DFT results

formula & symmetry & functional & mean bond length at the Ti site for 4-fold coordination [Å] \\
\hline
TiSiO$_4$ & P2 & PBEsol & 1.805 \\